{"compound": "a single Rh adatom on Cu(110)", "method": "transition-state theory on PBEsol with r2SCAN+rVV10's prefactor", "remark": "the same calculation in r2SCAN+rVV10 missed its lab check on barriers", "surface-diffusion hop rate per path, second-lowest-barrier direction, 25 °C [s⁻¹]": 4.5e-25, "surface-diffusion hop rate per path, second-lowest-barrier direction, 100 °C [s⁻¹]": 1.2e-17, "surface-diffusion hop rate per path, second-lowest-barrier direction, 250 °C [s⁻¹]": 3.4e-09, "surface-diffusion hop rate per path, second-lowest-barrier direction, 400 °C [s⁻¹]": 0.00016}
{"compound": "single Au atom adsorbed on the H-passivated Si(100)-2×1 surface with one H per dimer atom", "method": "transition-state theory on PBEsol", "remark": "the same calculation in r2SCAN+rVV10 missed its lab check on barriers; it has partly or wholly broken a bond of the surface; the prefactor is assumed, and may be tenfold off", "surface-diffusion hop rate per path, second-lowest-barrier direction, 25 °C [s⁻¹]": 0.042, "surface-diffusion hop rate per path, second-lowest-barrier direction, 100 °C [s⁻¹]": 37, "surface-diffusion hop rate per path, second-lowest-barrier direction, 250 °C [s⁻¹]": 92000, "surface-diffusion hop rate per path, second-lowest-barrier direction, 400 °C [s⁻¹]": 7.5e+06}
{"compound": "one adsorbed C atom on the bare (101̄0) surface of AlN", "method": "transition-state theory on rev-vdW-DF2 with r2SCAN+rVV10's prefactor", "remark": "the same calculation in r2SCAN+rVV10 missed its lab check on barriers; the program warned about an electronic state", "surface-diffusion hop rate per path, second-lowest-barrier direction, 25 °C [s⁻¹]": 4.9e-29, "surface-diffusion hop rate per path, second-lowest-barrier direction, 100 °C [s⁻¹]": 9.9e-21, "surface-diffusion hop rate per path, second-lowest-barrier direction, 250 °C [s⁻¹]": 3.1e-11, "surface-diffusion hop rate per path, second-lowest-barrier direction, 400 °C [s⁻¹]": 5.7e-06}
{"compound": "isolated Zn adatom on clean m-ZrO₂(1̄11)", "method": "transition-state theory on PBEsol with r2SCAN+rVV10's prefactor", "remark": "the same calculation in r2SCAN+rVV10 missed its lab check on barriers; the prefactor is assumed, and may be tenfold off", "surface-diffusion hop rate per path, second-lowest-barrier direction, 25 °C [s⁻¹]": 1.3e+09, "surface-diffusion hop rate per path, second-lowest-barrier direction, 100 °C [s⁻¹]": 9.1e+09, "surface-diffusion hop rate per path, second-lowest-barrier direction, 250 °C [s⁻¹]": 8.1e+10, "surface-diffusion hop rate per path, second-lowest-barrier direction, 400 °C [s⁻¹]": 2.7e+11}
{"compound": "a single As adatom on bare InAs(110)", "method": "transition-state theory on HSE06//r2SCAN+rVV10 with r2SCAN+rVV10's prefactor", "remark": "the same calculation in r2SCAN+rVV10 missed its lab check on barriers", "surface-diffusion hop rate per path, second-lowest-barrier direction, 25 °C [s⁻¹]": 7.6e-06, "surface-diffusion hop rate per path, second-lowest-barrier direction, 100 °C [s⁻¹]": 0.028, "surface-diffusion hop rate per path, second-lowest-barrier direction, 250 °C [s⁻¹]": 330, "surface-diffusion hop rate per path, second-lowest-barrier direction, 400 °C [s⁻¹]": 59000}
{"compound": "single copper adatom on the (110) surface of molybdenum with half a monolayer of oxygen ordered (2×1) in threefold hollow sites", "method": "transition-state theory on RPBE with r2SCAN+rVV10's prefactor", "remark": "the same calculation in r2SCAN+rVV10 missed its lab check on barriers", "surface-diffusion hop rate per path, second-lowest-barrier direction, 25 °C [s⁻¹]": 2.3e-10, "surface-diffusion hop rate per path, second-lowest-barrier direction, 100 °C [s⁻¹]": 5.4e-06, "surface-diffusion hop rate per path, second-lowest-barrier direction, 250 °C [s⁻¹]": 0.52, "surface-diffusion hop rate per path, second-lowest-barrier direction, 400 °C [s⁻¹]": 300}
{"compound": "one adsorbed Ti atom on the bare (101̄0) surface of GaN", "method": "transition-state theory on PBEsol with r2SCAN+rVV10's prefactor", "remark": "the same calculation in r2SCAN+rVV10 missed its lab check on barriers; the adatom is metastable, as it's lower once it enters or rearranges the surface", "surface-diffusion hop rate per path, second-lowest-barrier direction, 25 °C [s⁻¹]": 1.4e-40, "surface-diffusion hop rate per path, second-lowest-barrier direction, 100 °C [s⁻¹]": 6.9e-30, "surface-diffusion hop rate per path, second-lowest-barrier direction, 250 °C [s⁻¹]": 1.1e-17, "surface-diffusion hop rate per path, second-lowest-barrier direction, 400 °C [s⁻¹]": 6.6e-11}
{"compound": "single Rh adatom on the Rh(110) surface", "method": "transition-state theory on RPBE with PBEsol's prefactor", "remark": "the same calculation in r2SCAN+rVV10 missed its lab check on barriers; functionals disagree on its spin", "surface-diffusion hop rate per path, second-lowest-barrier direction, 25 °C [s⁻¹]": 1.2e-10, "surface-diffusion hop rate per path, second-lowest-barrier direction, 100 °C [s⁻¹]": 3.4e-06, "surface-diffusion hop rate per path, second-lowest-barrier direction, 250 °C [s⁻¹]": 0.39, "surface-diffusion hop rate per path, second-lowest-barrier direction, 400 °C [s⁻¹]": 250}